Formula & Space group & System & Method & Remark & γ_surf [J/m²] & experiment \\
\hline
MoGeSi (110) & I4mm & 6.9 Å thick film & DFT (PBEsol) & - & 2.17 & - \\
Si3C2Ge (100) & Imm2 & 9.7 Å thick film & DFT (LDA) & doubtful: it includes the strain energy of another functional's geometry & 1.68 & - \\
BeTiCTe & R3m & (11-20) surface, 5.0 Å film & DFT (PBEsol) & doubtful: the cells may differ in a second way, such as a distortion that only some of them made, so their differences needn't come from the stated change & -0.09 & - \\
galena (lead monosulfide) & - & (110) face, 6.3 Å thick film & MACE-MPA-0 (machine-learned potential) & - & 0.48 & - \\
h-magnesium monoxide (10-10) & P63/mmc & 9.1 Å thick film & rigid-ion Morse (force field) & - & 1.08 & MgO (Fm-3m): surface energy = 1.2 J/m² (298 K) \\
GaIn4P3Sb2 (11-20) & R3m & 8.5 Å thick film & PET-MAD-S 1.6 (machine-learned potential) & - & 0.46 & - \\
NiPd2IrGe2 (010) & P21/m & 5.7 Å thick film & rVV10 & doubtful: it includes the strain energy of another functional's geometry & 1.59 & - \\
MoZrN2 (11-20) & P-6m2 & 7.5 Å thick film & DFT (PBE) & doubtful: it includes the strain energy of another functional's geometry & 1.53 & - \\
wolfram (W) & - & (110) face, 6.8 Å thick film & optB88-vdW & doubtful: it includes the strain energy of another functional's geometry & 3.43 & W (Im-3m): mean surface energy = 2.9 J/m² (crystal-vapour) \\
AuLa (010) & Cmcm & 17.0 Å thick film & DFT (PBEsol) & - & 0.82 & - \\
rhombohedral elemental bismuth (0001) & - & 11.6 Å thick film & PET-OMat-S (machine-learned potential) & - & 0.23 & Bi (phase not stated): mean surface energy = 0.55 J/m² (523 K, approximate value) \\
Co2LaB2 (100) & I4/mmm & 3.6 Å thick film & DFT (r2SCAN) & doubtful: it includes the strain energy of another functional's geometry & 2.34 & - \\
C40 TaSi2 & P6222 & (0001) surface, 8.8 Å film & DFT (LDA) & doubtful: it includes the strain energy of another functional's geometry & 2.82 & - \\
Pd2CaGe2 (100) & I4/mmm & 6.4 Å thick film & PET-OMAD-S (machine-learned potential) & - & 1.02 & - \\
tetragonal WSi2 & I4/mmm & (001) surface, 7.8 Å film & DFT (PBE) & doubtful: it includes the strain energy of another functional's geometry & 2.45 & - \\
GaIn2As2Sb (010) & Imm2 & 12.9 Å thick film & DFT (PBEsol) & - & 0.56 & - \\